[r²SCAN+rVV10 with HSE06 band edges] F-43m ZnSe(100) on I4/mcm SrS2(112): valence offset (film less substrate) = -0.346 eV, conduction offset (film less substrate) = -0.380 eV